First-principles data

Formula, Space group, Method, Result
Ca2AgO3, "P-1, no. 2", HSE06, net magnetization 0.0 μB/atom
NaIn5Te6, "P-3m1, no. 164", r2SCAN+rVV10, ΔE_f -0.5 eV atom⁻¹